Relaxed structures from a DFT study of these cases:
- Mo(CO)6 adsorbed on a full inhibitor layer of (dimethylamino)dimethyl(octyl)silane (bound by SiMe2(nOct)(NMe2) → SiC12H28N* + ½ H2; 2.6 per nm²) on bare Mo(110)
- the reaction [C12H28NSi]* + Mo(CO)6 → [C12H28NSi]Mo(CO)5* + CO at a full inhibitor layer of (dimethylamino)dimethyl(octyl)silane (bound by SiMe2(nOct)(NMe2) → SiC12H28N* + ½ H2; 2.6 per nm²) on bare Mo(110)
- the reaction Mo(CO)6 → Mo(CO)5* + CO* at a full inhibitor layer of (dimethylamino)dimethyl(octyl)silane (bound by SiMe2(nOct)(NMe2) → SiC12H28N* + ½ H2; 2.6 per nm²) on bare Mo(110)
- Mo(CO)6 adsorbed on a full inhibitor layer of (dimethylamino)dimethyl(octyl)silane (bound by SiMe2(nOct)(NMe2) → SiC12H28N* + ½ H2; 2.6 per nm²), less one molecule per cell, on bare Mo(110)
- the reaction [C12H28NSi]* + Mo(CO)6 → [C12H28NSi]Mo(CO)5* + CO at a full inhibitor layer of (dimethylamino)dimethyl(octyl)silane (bound by SiMe2(nOct)(NMe2) → SiC12H28N* + ½ H2; 2.6 per nm²), less one molecule per cell, on bare Mo(110)

They can include metastable forms and reference structures, such as a clean host or a free molecule. Learned potentials proposed many of the starting structures, and made any amorphous part.

A slab (C54H112Mo89N4O6Si4), relaxed in r2SCAN+rVV10 with the first 44 atoms held:
269
Lattice="12.9631 0 0 -6.1003 11.8623 0 0 0 32.5" pbc="T T F"
Mo 6.482 0 6
Mo 9.15 0.539 6
Mo 11.819 1.078 6
Mo 1.525 1.618 6
Mo 4.194 2.157 6
Mo 6.863 2.696 6
Mo 9.532 3.235 6
Mo -0.762 3.774 6
Mo 1.906 4.314 6
Mo 4.575 4.853 6
Mo 7.244 5.392 6
Mo -3.05 5.931 6
Mo -0.381 6.47 6
Mo 2.288 7.01 6
Mo 4.957 7.549 6
Mo 7.625 8.088 6
Mo -2.669 8.627 6
Mo 0 9.166 6
Mo 2.669 9.706 6
Mo 5.338 10.245 6
Mo -4.957 10.784 6
Mo -2.288 11.323 6
Mo 0 0 8.223
Mo 2.669 0.539 8.223
Mo 5.338 1.078 8.223
Mo 8.007 1.618 8.223
Mo 10.676 2.157 8.223
Mo 0.381 2.696 8.223
Mo 3.05 3.235 8.223
Mo 5.719 3.774 8.223
Mo 8.388 4.314 8.223
Mo -1.906 4.853 8.223
Mo 0.763 5.392 8.223
Mo 3.431 5.931 8.223
Mo 6.1 6.47 8.223
Mo 8.769 7.01 8.223
Mo -1.525 7.549 8.223
Mo 1.144 8.088 8.223
Mo 3.813 8.627 8.223
Mo 6.482 9.166 8.223
Mo -3.813 9.706 8.223
Mo -1.144 10.245 8.223
Mo 1.525 10.784 8.223
Mo 4.194 11.323 8.223
Mo 4.165 2.175 10.43
Mo 9.518 3.248 10.437
Mo 4.595 4.834 10.435
Mo 7.599 8.108 10.431
Mo -0.016 9.178 10.434
Mo 2.684 9.694 10.445
Mo -4.935 10.766 10.437
Mo 9.149 0.531 10.47
Mo 11.813 1.063 10.464
Mo 1.515 1.593 10.471
Mo 6.883 2.695 10.473
Mo -0.748 3.763 10.452
Mo 1.903 4.324 10.486
Mo 7.246 5.407 10.468
Mo 9.893 5.926 10.457
Mo -0.385 6.459 10.47
Mo 2.278 6.99 10.46
Mo 4.95 7.528 10.464
Mo -2.65 8.625 10.471
Mo 5.34 10.262 10.484
Mo -2.286 11.337 10.467
Mo 0.361 11.858 10.456
Mo 2.684 0.544 12.576
Mo 5.384 1.053 12.603
Mo 8.023 1.646 12.627
Mo 10.655 2.103 12.564
Mo 0.398 2.706 12.618
Mo 3.074 3.245 12.57
Mo 5.699 3.798 12.571
Mo -1.933 4.865 12.571
Mo 3.399 5.988 12.644
Mo 6.117 6.476 12.571
Mo 8.818 6.987 12.606
Mo -1.505 7.574 12.624
Mo 1.121 8.036 12.554
Mo 3.833 8.643 12.597
Mo 6.507 9.179 12.571
Mo -3.832 9.729 12.576
Mo 1.499 10.798 12.566
Mo 12.932 0.058 12.665
Mo 8.333 4.267 12.74
Mo -1.196 10.196 12.733
Mo 4.183 11.224 12.722
Mo 0.755 5.283 12.75
C 6.849 0.488 14.334
C -2.678 6.43 14.336
C 2.686 7.487 14.322
C -0.752 1.51 14.377
H 1.637 7.955 14.446
H 11.152 1.963 14.465
H -2.102 5.444 14.501
H 1.329 11.368 14.503
H -0.128 2.378 14.715
H 3.332 8.332 14.68
H 7.55 1.224 14.795
H -1.965 7.162 14.785
H 2.945 3.743 15.068
N 8.371 4.446 15.146
N -1.171 10.354 15.138
H 6.349 4.991 15.22
H 6.826 7.294 15.226
H 5.017 8.887 15.171
H 6.537 9.775 15.177
H -3.224 10.818 15.17
H 3.276 1.238 15.285
H 6.64 3.252 15.312
H -2.857 9.1 15.306
H 8.964 2.436 15.369
H 1.386 2.982 15.363
N 1.365 5.1 15.412
H -0.525 8.358 15.364
H 10.271 3.591 15.519
H 0.748 9.548 15.528
N 4.831 10.975 15.482
Si 5.528 0.135 15.608
C 7.003 4.232 15.641
H 4.504 5.061 15.639
Si 8.989 6.075 15.633
C -2.538 10.099 15.621
H 4.54 2.362 15.715
C 2.025 3.813 15.659
C 5.55 9.711 15.652
C 9.222 3.421 15.765
H -0.544 4.318 15.781
Si 2.517 6.418 15.834
C -0.297 9.349 15.764
H 2.962 10.067 15.757
Si 11.981 0.496 15.933
C 4.158 1.359 15.921
H -0.415 6.061 16.025
C 7.616 7.286 15.981
H 8.037 8.295 15.996
H -4.773 11.472 16.066
H 2.976 11.802 16.053
C 0.104 5.113 16.163
C 3.549 10.886 16.184
C 4.158 5.742 16.417
H 4.85 6.592 16.362
H 2.285 3.683 16.72
H 6.957 4.27 16.741
H 5.694 9.452 16.713
H -2.603 10.154 16.718
H -0.427 9.35 16.85
C -5.518 11.775 16.804
H 9.1 3.426 16.852
H 3.86 1.313 16.972
H 7.185 7.083 16.968
H 10.008 1.563 17.114
H 7.469 1.784 17.131
H -1.992 7.676 17.144
H 0.259 4.948 17.241
H 0.759 7.651 17.167
C 11.069 1.423 17.296
H 1.667 1.727 17.284
H -2.345 5.155 17.307
C 9.798 5.88 17.34
C 1.802 7.37 17.291
H 3.672 10.697 17.264
H 7.176 10.86 17.349
H 1.054 11.108 17.298
C 0.226 11.824 17.324
H 11.512 2.405 17.484
H 2.379 8.286 17.455
H 4.474 4.019 17.691
C 1.195 0.895 17.81
C 4.224 5.079 17.812
C 6.845 1.288 17.884
C -2.632 7.201 17.896
H 9.057 5.46 18.037
H -0.513 11.398 18.019
H 6.01 1.977 18.073
H -3.457 7.905 18.066
H -3.117 11.592 18.138
H 11.159 0.845 18.224
H 1.867 6.778 18.208
H 4.86 7.751 18.166
H 3.246 5.089 18.304
H 6.243 5.626 18.337
H 0.417 1.342 18.438
C 2.211 0.231 18.732
H -0.643 8.785 18.727
H 8.79 2.926 18.781
C 5.237 5.712 18.766
H 8.488 0.422 18.954
H -1.028 6.31 19.01
C 4.965 7.175 19.094
C 7.676 1.135 19.153
H 3.512 1.899 19.174
C -1.816 7.056 19.177
H 5.746 9.834 19.267
H -4.394 11.296 19.29
H 7.025 7.703 19.434
C 8.28 2.451 19.628
H 4 7.266 19.61
C -1.171 8.37 19.595
C 2.879 1.182 19.717
H 5.26 5.132 19.698
H 7.069 0.682 19.946
H 7.484 3.144 19.929
C 6.057 7.815 19.942
H -1.946 9.104 19.85
H 1.262 9.631 19.911
H -2.445 6.659 19.983
H 10.569 3.888 20.092
H 2.113 1.781 20.228
C 5.802 9.29 20.222
H -1.713 11.604 20.244
H 12.637 0.107 20.405
H 9.989 1.489 20.501
O 2.161 5.351 20.558
H 0.473 7.383 20.56
H 7.845 9.808 20.644
C -0.167 8.255 20.734
H 4.818 9.406 20.692
C 3.709 0.437 20.754
C 9.29 2.296 20.757
C 0.705 9.498 20.849
H 6.153 7.272 20.891
H 0.065 10.384 20.94
C 10.086 3.567 21.025
H 5.37 1.76 21.14
C 6.859 9.94 21.106
H 3.054 10.933 21.199
H 9.403 4.378 21.307
C 6.587 11.418 21.349
H -0.497 4.976 21.424
H -3.066 11.672 21.353
C 2.647 5.441 21.59
C 4.515 1.336 21.683
H 8.783 1.977 21.675
H -0.686 8.071 21.683
H -1.147 2.572 21.813
H 2.345 8.593 21.884
H 5.631 11.558 21.86
H 0.5 0.02 21.962
H 3.899 2.192 21.982
C 1.685 9.46 22.012
C 11.149 3.392 22.102
H 6.901 9.411 22.064
C 2.51 10.733 22.126
O 6.208 4.388 22.234
C -1 4.656 22.34
H 1.866 11.595 22.314
H -0.546 11.571 22.626
C 5.217 4.728 22.692
H -1.635 5.481 22.671
C 5.002 0.604 22.93
H 1.135 9.29 22.945
H 3.24 10.677 22.936
H 10.669 3.078 23.036
H -0.236 4.5 23.106
H 6.752 1.832 23.309
C 4.293 7.345 23.292
O 4.772 8.383 23.263
H 4.13 0.243 23.486
Mo 3.467 5.475 23.469
C 5.875 1.454 23.841
C 2.617 3.629 23.781
O 2.115 2.621 23.975
H 5.325 2.319 24.22
C 1.756 6.371 24.178
O 0.811 6.892 24.551
H 6.226 0.883 24.703
C 4.252 5.354 25.366
O 4.687 5.267 26.418

A slab (C54H112Mo89N4O6Si4), relaxed in r2SCAN+rVV10 with the first 44 atoms held:
269
Lattice="12.9631 0 0 -6.1003 11.8623 0 0 0 32.5" pbc="T T F"
Mo 6.482 0 6
Mo 9.15 0.539 6
Mo 11.819 1.078 6
Mo 1.525 1.618 6
Mo 4.194 2.157 6
Mo 6.863 2.696 6
Mo 9.532 3.235 6
Mo -0.762 3.774 6
Mo 1.906 4.314 6
Mo 4.575 4.853 6
Mo 7.244 5.392 6
Mo -3.05 5.931 6
Mo -0.381 6.47 6
Mo 2.288 7.01 6
Mo 4.957 7.549 6
Mo 7.625 8.088 6
Mo -2.669 8.627 6
Mo 0 9.166 6
Mo 2.669 9.706 6
Mo 5.338 10.245 6
Mo -4.957 10.784 6
Mo -2.288 11.323 6
Mo 0 0 8.223
Mo 2.669 0.539 8.223
Mo 5.338 1.078 8.223
Mo 8.007 1.618 8.223
Mo 10.676 2.157 8.223
Mo 0.381 2.696 8.223
Mo 3.05 3.235 8.223
Mo 5.719 3.774 8.223
Mo 8.388 4.314 8.223
Mo -1.906 4.853 8.223
Mo 0.763 5.392 8.223
Mo 3.431 5.931 8.223
Mo 6.1 6.47 8.223
Mo 8.769 7.01 8.223
Mo -1.525 7.549 8.223
Mo 1.144 8.088 8.223
Mo 3.813 8.627 8.223
Mo 6.482 9.166 8.223
Mo -3.813 9.706 8.223
Mo -1.144 10.245 8.223
Mo 1.525 10.784 8.223
Mo 4.194 11.323 8.223
Mo 4.167 2.175 10.431
Mo 9.516 3.251 10.434
Mo 4.598 4.835 10.438
Mo 7.599 8.106 10.43
Mo -0.016 9.179 10.438
Mo 2.68 9.687 10.444
Mo -4.936 10.765 10.437
Mo 9.147 0.53 10.467
Mo 11.816 1.066 10.458
Mo 1.516 1.592 10.472
Mo 6.883 2.697 10.473
Mo -0.747 3.763 10.455
Mo 1.904 4.323 10.49
Mo 7.248 5.409 10.47
Mo 9.895 5.927 10.458
Mo -0.382 6.46 10.472
Mo 2.28 6.99 10.463
Mo 4.95 7.528 10.468
Mo -2.649 8.626 10.472
Mo 5.339 10.26 10.48
Mo -2.286 11.336 10.471
Mo 0.36 11.857 10.457
Mo 2.686 0.542 12.577
Mo 5.39 1.052 12.605
Mo 8.024 1.65 12.623
Mo 10.651 2.104 12.558
Mo 0.395 2.705 12.623
Mo 3.077 3.241 12.57
Mo 5.701 3.803 12.571
Mo -1.931 4.867 12.572
Mo 3.4 5.981 12.645
Mo 6.121 6.482 12.581
Mo 8.817 6.993 12.61
Mo -1.5 7.579 12.625
Mo 1.126 8.036 12.562
Mo 3.843 8.648 12.612
Mo 6.5 9.177 12.575
Mo -3.835 9.727 12.577
Mo 1.498 10.795 12.573
Mo 12.92 0.038 12.66
Mo 8.342 4.268 12.747
Mo -1.195 10.19 12.75
Mo 4.163 11.238 12.672
Mo 0.758 5.282 12.751
C 6.869 0.495 14.335
C 12.19 1.485 14.344
C -2.669 6.447 14.331
C 2.706 7.482 14.316
H 11.108 1.863 14.466
H -2.085 5.468 14.499
H 1.658 7.946 14.456
H 1.362 11.385 14.513
H -0.187 2.399 14.65
H 3.36 8.332 14.663
H 7.565 1.241 14.788
H -1.957 7.192 14.766
H 3.341 1.303 15.159
N 8.42 4.446 15.169
N -1.132 10.358 15.175
H -3.18 10.819 15.231
H 6.691 3.246 15.311
H 2.858 3.669 15.261
H 6.397 4.985 15.258
H 6.824 7.267 15.264
H 9.031 2.439 15.359
H -0.482 8.37 15.425
H -2.81 9.104 15.412
H 1.242 3.021 15.475
H 10.327 3.602 15.543
N 1.355 5.134 15.467
H 6.122 9.516 15.463
Si 5.547 0.153 15.61
H 4.531 5.035 15.598
Si 9.022 6.09 15.647
H 0.793 9.564 15.579
H -5.117 10.827 15.645
H 4.583 2.385 15.723
C 7.053 4.219 15.661
C -2.49 10.114 15.687
C 9.279 3.416 15.777
C 1.916 3.816 15.794
H -0.602 4.479 15.808
Si 2.558 6.413 15.836
C -0.253 9.365 15.813
N 4.806 11.118 15.828
C 4.168 1.383 15.869
H -0.39 6.225 15.937
H 8.049 8.317 15.925
H 4.484 9.047 15.884
Si 12.132 0.515 15.953
C 7.643 7.303 15.986
C 5.276 9.767 16.103
H 2.799 10.601 16.07
H 1.57 0.497 16.204
H 9.229 0.462 16.245
C 0.071 5.265 16.164
C 4.193 5.705 16.391
H 4.887 6.555 16.353
C -5.3 11.603 16.392
C 3.517 11.33 16.464
H 7.01 4.231 16.76
H -2.533 10.205 16.784
H 3.783 1.317 16.892
H 9.146 3.394 16.865
H 2.094 3.697 16.873
H -0.387 9.376 16.901
H 7.25 7.154 16.999
H 7.508 1.813 17.202
H 0.901 7.742 17.199
H 5.568 9.622 17.156
C 6.299 0.033 17.346
H 10.67 2.047 17.346
H -2.36 5.122 17.346
H 0.172 5.169 17.254
C 1.932 7.413 17.296
C 11.685 1.653 17.388
H -0.593 2.505 17.43
C 9.798 5.863 17.362
H 2.557 8.3 17.441
H 1.035 11.191 17.377
H 4.443 3.948 17.628
H -1.756 7.486 17.6
H 3.556 11.207 17.562
C 4.26 5.018 17.773
H -4.849 10.016 17.811
C -5.173 11.064 17.83
C 6.767 1.385 17.887
H 5.933 2.098 17.906
H 9.002 5.409 17.977
H -3.396 7.922 18.046
H -0.567 11.482 18.022
C -2.659 7.109 18.095
H 6.308 5.529 18.242
H 1.99 6.825 18.216
H -3.205 11.821 18.214
H 11.777 1.114 18.337
H 3.296 5.075 18.292
H 5.063 7.696 18.343
H 6.82 11.051 18.342
H 1.616 1.057 18.692
C 5.321 5.577 18.717
C -4.194 11.859 18.685
H -0.288 8.664 18.988
H 8.68 3.01 19.076
C 5.066 7.001 19.192
H 8.2 0.58 19.272
C 7.381 1.309 19.278
O 1.061 4.452 19.607
H 5.383 4.928 19.598
H -1.701 5.921 19.608
C -2.37 6.792 19.562
H 4.06 7.059 19.63
H 1.692 10.136 19.55
H 7.1 3.393 19.735
C 7.906 2.65 19.768
H 7.096 7.41 19.807
H 6.633 0.923 19.984
H -3.31 6.474 20.026
H 0.269 7.345 19.993
C -0.328 8.267 20.009
H 6.025 9.604 20.015
H -3.932 10.247 20.068
C -4.081 11.334 20.107
C 6.083 7.456 20.232
H 4.087 0.024 20.328
H -2.387 8.825 20.278
C -1.765 7.927 20.381
H 2.341 8.76 20.414
C 1.732 9.663 20.539
H -5.029 11.485 20.636
C 1.507 4.508 20.661
C 5.81 8.85 20.784
C 3.152 0.105 20.901
H 9.775 4.291 20.913
H 2.963 1.181 21.007
H 4.742 8.939 21.005
C 0.32 9.269 20.952
H -0.3 10.174 21.007
H 6.075 6.737 21.063
H 9.29 1.849 21.194
C 8.489 2.596 21.172
H 3.371 10.938 21.198
H -1.8 7.655 21.443
O 4.994 3.264 21.548
C 2.391 10.599 21.54
C 9.021 3.946 21.632
H 8.206 4.68 21.593
H 1.775 11.486 21.707
H 7.67 9.204 21.817
H 7.721 2.246 21.874
C 4.001 3.691 21.92
H 0.337 8.854 21.969
C 6.6 9.166 22.049
H 6.205 11.305 22.012
H -2.476 10.282 22.145
H -1.362 3.342 22.346
C -2.748 11.337 22.273
H 5.335 0.274 22.513
C 3.06 6.381 22.491
H 2.528 10.104 22.504
Mo 2.232 4.506 22.579
O 3.509 7.431 22.551
C 6.156 10.464 22.709
C 1.393 2.65 22.849
H 6.472 8.34 22.758
H -3.698 11.338 22.82
O 0.926 1.625 23.037
H 10.655 2.008 23.001
C 9.638 3.942 23.028
C 4.421 0.167 23.109
C 10.883 3.069 23.126
H 5.121 10.386 23.051
C 0.5 5.432 23.187
H 4.093 1.188 23.34
H 9.896 4.968 23.305
O -0.44 6.003 23.494
H 6.777 10.717 23.57
H 8.892 3.605 23.756
H -1.585 3.184 24.092
H -0.998 10.279 24.185
C -1.368 11.285 24.399
C 2.901 4.382 24.519
H -2.264 11.181 25.017
H -0.611 11.801 24.992
O 3.272 4.293 25.595

A slab (C54H112Mo89N4O6Si4), relaxed in r2SCAN+rVV10 with the first 44 atoms held:
269
Lattice="12.9631 0 0 -6.1003 11.8623 0 0 0 32.5" pbc="T T F"
Mo 6.482 0 6
Mo 9.15 0.539 6
Mo 11.819 1.078 6
Mo 1.525 1.618 6
Mo 4.194 2.157 6
Mo 6.863 2.696 6
Mo 9.532 3.235 6
Mo -0.762 3.774 6
Mo 1.906 4.314 6
Mo 4.575 4.853 6
Mo 7.244 5.392 6
Mo -3.05 5.931 6
Mo -0.381 6.47 6
Mo 2.288 7.01 6
Mo 4.957 7.549 6
Mo 7.625 8.088 6
Mo -2.669 8.627 6
Mo 0 9.166 6
Mo 2.669 9.706 6
Mo 5.338 10.245 6
Mo -4.957 10.784 6
Mo -2.288 11.323 6
Mo 0 0 8.223
Mo 2.669 0.539 8.223
Mo 5.338 1.078 8.223
Mo 8.007 1.618 8.223
Mo 10.676 2.157 8.223
Mo 0.381 2.696 8.223
Mo 3.05 3.235 8.223
Mo 5.719 3.774 8.223
Mo 8.388 4.314 8.223
Mo -1.906 4.853 8.223
Mo 0.763 5.392 8.223
Mo 3.431 5.931 8.223
Mo 6.1 6.47 8.223
Mo 8.769 7.01 8.223
Mo -1.525 7.549 8.223
Mo 1.144 8.088 8.223
Mo 3.813 8.627 8.223
Mo 6.482 9.166 8.223
Mo -3.813 9.706 8.223
Mo -1.144 10.245 8.223
Mo 1.525 10.784 8.223
Mo 4.194 11.323 8.223
Mo 4.171 2.17 10.424
Mo -0.737 3.768 10.444
Mo 4.596 4.834 10.432
Mo 7.603 8.102 10.421
Mo -0.008 9.171 10.442
Mo 2.681 9.693 10.447
Mo 9.129 0.54 10.45
Mo 11.808 1.074 10.474
Mo 1.519 1.594 10.459
Mo 6.877 2.699 10.475
Mo 9.537 3.235 10.464
Mo 1.909 4.328 10.474
Mo 7.248 5.403 10.468
Mo 9.89 5.925 10.452
Mo -0.391 6.463 10.467
Mo 2.276 6.989 10.468
Mo 4.957 7.537 10.474
Mo -2.659 8.63 10.467
Mo 5.335 10.261 10.471
Mo -4.956 10.784 10.475
Mo -2.286 11.332 10.46
Mo 0.365 11.856 10.457
Mo 3.074 3.242 12.546
Mo 2.673 0.531 12.572
Mo 5.386 1.044 12.598
Mo 8.013 1.652 12.626
Mo 10.654 2.165 12.588
Mo 0.366 2.653 12.57
Mo 5.696 3.799 12.572
Mo -1.941 4.854 12.567
Mo 3.41 5.961 12.638
Mo 6.116 6.495 12.581
Mo 8.805 6.986 12.586
Mo -1.505 7.56 12.61
Mo 1.137 8.033 12.576
Mo 3.819 8.6 12.611
Mo 6.461 9.192 12.61
Mo -3.81 9.716 12.582
Mo 1.514 10.794 12.58
Mo 4.22 11.29 12.632
Mo 12.941 0.007 12.732
Mo 0.758 5.31 12.741
Mo -1.174 10.192 12.702
Mo 8.299 4.265 12.763
C -2.724 6.423 14.3
C 6.812 0.508 14.365
C 2.775 7.402 14.362
H -2.195 5.418 14.475
H 1.775 7.944 14.5
H 4.644 10.911 14.591
C 5.789 10.904 14.569
H 1.314 11.41 14.552
H 6.02 9.809 14.727
H -1.987 7.124 14.76
H 3.491 8.14 14.814
H 7.457 1.252 14.876
H 0.821 2.958 14.933
H 2.536 3.461 14.947
H 3.148 1.144 15.044
H -3.254 10.603 15.004
N 8.311 4.451 15.141
N -1.17 10.284 15.06
N 1.14 5.037 15.217
H 6.27 4.967 15.216
H -2.765 8.917 15.225
H 11.742 2.003 15.291
H 8.905 2.43 15.347
H 6.662 7.188 15.333
H -0.402 8.331 15.252
H 6.598 3.245 15.423
C 1.555 3.638 15.395
H 10.21 3.581 15.455
H 0.78 9.597 15.523
C -2.531 9.947 15.502
Si 5.415 0.098 15.553
H -0.842 4.501 15.616
Si 8.934 6.094 15.603
C 9.175 3.414 15.741
C 6.952 4.252 15.673
Si 2.448 6.181 15.748
H 7.925 8.335 15.678
C -0.26 9.319 15.699
C 3.929 1.202 15.81
H 4.271 2.241 15.823
H 4.297 4.516 15.765
H -0.474 6.206 15.943
C 7.568 7.332 15.929
C -0.094 5.19 16.011
H 3.436 10.303 16.111
H -4.506 11.595 16.093
C 11.791 1.615 16.316
Si 6.081 11.661 16.282
H 1.612 3.363 16.46
C 3.904 5.252 16.47
H 4.682 6.024 16.546
H -2.643 10.044 16.589
H 9.337 0.106 16.696
H 3.484 0.98 16.787
H 10.84 1.809 16.813
H 9.084 3.409 16.83
H 6.928 4.368 16.767
H -0.446 9.266 16.777
H -0.406 2.176 16.853
H 1.09 7.943 16.942
H 5.24 8.93 16.902
C -5.164 11.277 16.904
H 7.312 7.309 16.994
H -5.041 10.19 16.971
C 3.536 10.959 16.988
H 0.076 4.943 17.069
H -1.895 7.614 17.141
C 1.82 7.185 17.209
H -2.435 5.129 17.271
C 9.754 5.902 17.299
H 0.953 11.289 17.311
C -0.032 11.763 17.317
N 4.914 10.953 17.528
H 2.684 7.704 17.641
H 3.247 3.614 17.724
H 6.797 1.891 17.799
C 5.253 9.541 17.816
H 2.842 10.6 17.751
H -0.694 11.037 17.809
C 3.644 4.626 17.854
C -2.593 7.182 17.867
H 1.6 1.143 18.012
H 8.995 5.527 18.003
H 1.382 6.582 18.005
H -3.366 7.946 18.025
C 1.355 0.091 18.213
C 6.103 1.143 18.203
H 5.119 1.622 18.213
H 5.933 6.331 18.176
H 6.241 9.466 18.27
H -2.78 11.058 18.268
H 5.62 3.889 18.355
H 2.869 5.18 18.393
H 4.527 9.117 18.515
C 4.86 4.556 18.773
H 0.506 0.122 18.893
O 8.944 2.731 19.029
H -1.063 6.189 18.988
H -0.556 8.665 19.05
C -3.587 11.304 18.965
C 5.484 5.907 19.081
C 9.534 1.757 19.191
C -1.843 6.937 19.173
H 4.694 6.608 19.382
H -3.923 10.346 19.386
C -0.857 1.835 19.529
O -0.227 2.795 19.486
H 7.696 7.538 19.537
H 7.548 0.481 19.641
C 6.502 0.798 19.634
H 3.407 1.277 19.596
H 4.546 4.095 19.716
Mo 10.808 0.274 19.754
C -1.234 8.197 19.778
H 7.323 5.128 19.899
H -2.529 6.483 19.898
H -2.036 8.922 19.96
H -0.162 11.777 19.957
C 3.088 0.335 20.062
H 1.442 7.665 20.15
C 6.54 5.847 20.175
C 3.274 10.753 20.229
H 6.844 2.814 20.291
C 7.163 7.21 20.44
H 0.605 6.16 20.496
H -2.105 11.736 20.462
C 6.305 1.925 20.632
H 6.358 7.936 20.6
O 2.484 10.021 20.624
H 5.247 2.206 20.654
C 6.063 10.899 20.651
H 1.194 1.004 20.869
C 0.822 7.158 20.898
H 6.078 5.457 21.09
C -0.467 7.954 21.078
C 2.166 0.658 21.23
H 3.603 7.068 21.308
O 6.765 10.262 21.296
H 2.931 5.439 21.431
O 10.665 4.119 21.466
H 8.876 6.481 21.514
H -0.212 8.921 21.526
C 10.555 0.932 21.575
H 2.95 2.633 21.571
C 8.111 7.256 21.635
H 8.643 8.213 21.633
H -1.123 7.446 21.797
H -4.129 11.609 21.805
C 3.004 6.406 21.94
H 7.784 1.207 22.027
C 6.753 1.582 22.044
C 2.746 1.723 22.152
C 1.626 7.007 22.184
H 6.141 0.759 22.437
H 3.718 1.387 22.537
C 10.423 4.475 22.507
H 7.333 3.57 22.606
O 10.421 1.282 22.668
H 1.738 7.991 22.653
H 0.873 2.432 22.929
H 5.654 3.198 22.948
H 3.555 6.252 22.871
H 1.067 6.389 22.896
C 6.67 2.779 22.981
H 6.918 6.103 23.048
C 7.408 7.076 22.974
H 6.645 7.846 23.116
C 1.833 2.073 23.32
H 2.648 4.045 23.699
H 8.114 7.147 23.804
H 1.608 1.162 23.886
C 2.44 3.12 24.243
H 8.042 2.022 24.448
C 7.038 2.46 24.423
H 3.385 2.767 24.664
H 6.358 1.689 24.804
H 7.698 4.445 24.986
H 1.775 3.363 25.073
C 6.987 3.687 25.323
H 5.992 4.14 25.311
H 7.228 3.44 26.358
